Computed values

Within r²SCAN, the (0001) surface of Ba3Bi2TeO9 in P-3c1 (ending in half a plane of Te over 3 O) is found to have a surface energy of 0.92 J/m2.
Within r²SCAN, the (110) surface of Nb2O3 in C2/c (ending in O over O and Nb) is found to have a surface energy of 1.93 J/m2.
Within r2SCAN+U, the (100) facet of Fe2 O5 Te1 in P21/c, monoclinic (O termination above Te) is found to have a surface energy of 0.67 J/m2.
Within r2SCAN+rVV10, the (0001) surface of TaS2 in R-3m (ending in S over Ta) is found to have a surface energy of 0.19 J/m2.
The (0001) facet of D019 La3Al (La3Al termination above La3Al) was studied in r²SCAN, where its surface energy equals 0.84 J/m2.
Within r2SCAN+rVV10, the (103) facet of Ba1 Mg2 Sb2 in I4/mmm, tetragonal (Mg termination above Sb) is found to have a surface energy of 0.53 J/m2.
The (011) facet of B1 Co2 Ta1 in P21/c, monoclinic (Co termination above B) was studied in r²SCAN, where its surface energy equals 3.00 J/m2.
The (111) facet of Th3 Tl5 in Cmcm, orthorhombic (Th termination above Th and 3 Tl) was studied in r²SCAN, where its surface energy equals 0.92 J/m2.
The (11-1) facet of C4H6DyFO6 in C2/m, monoclinic (half a plane of H4O2 termination above H) was studied in r2SCAN+rVV10, where its surface energy equals 0.41 J/m2.
Within r2SCAN+rVV10, the (101) surface of Y6PdTe2 in Pnma (ending in Y over half a plane of Y, Pd, Y, Te and Y) is found to have a surface energy of 1.08 J/m2.
The (001) surface of Lu2TiO5 in Pnma (ending in LuO over O) was studied in r²SCAN, where its surface energy equals 1.37 J/m2.
Within r²SCAN, the (001) facet of Co1 Hf1 Si1 in Pnma, orthorhombic (Hf termination above Si) is found to have a surface energy of 2.85 J/m2.
The (10-11) facet of C2 Mn3 in R-3c, rhombohedral (Mn termination above C, Mn and C) was studied in r²SCAN, where its surface energy equals 2.40 J/m2.
The (10-11) facet of Cu2 Mg2 Sb4 Sr3 in P-3m1, trigonal (Cu termination above Sb, Sr, Mg and Sb) was studied in r2SCAN+rVV10, where its surface energy equals 0.72 J/m2.
Within r²SCAN, the (0001) surface of CsNdO2 in P63/mmc (ending in half a plane of Cs over O) is found to have a surface energy of 0.38 J/m2.
Within r2SCAN+rVV10, the (331) surface of antifluorite Rb2O in Fm-3m (ending in Rb over O) is found to have a surface energy of 0.35 J/m2.
The (101) surface of SrRh2P2 in I4/mmm (ending in P over Rh) was studied in r²SCAN, where its surface energy equals 0.97 J/m2.
Within r2SCAN+rVV10, the (10-10) surface of Na3InCl6 in P-31c (ending in half a plane of Na over 2 Cl) is found to have a surface energy of 0.25 J/m2.
The (10-14) facet of rhombohedral lanthanum ferrite in R-3c, rhombohedral (O termination above LaFeO) was studied in r2SCAN+U, where its surface energy equals 1.13 J/m2.
Within r²SCAN, the (10-10) facet of Dy1 In1 Ir1 in P-62m, hexagonal (Dy termination above Ir) is found to have a surface energy of 1.39 J/m2.
The (010) surface of Zn3BeO4 in Pmn21 (ending in Zn2O2 over BeO) was studied in r²SCAN, where its surface energy equals 1.25 J/m2.
The (001) facet of lecontite (NH4NaSO4·2H2O) (H termination above H and 2 O) was studied in r2SCAN+rVV10, where its surface energy equals 0.33 J/m2.
Within r²SCAN, the (011) facet of Bi2 O11 Te4 in P21/c, monoclinic (O termination above BiTeO, O and TeO) is found to have a surface energy of 0.47 J/m2.
The (100) facet of Br1 H1 K2 O1 in P21/m, monoclinic (H termination above Br) was studied in r²SCAN, where its surface energy equals 0.16 J/m2.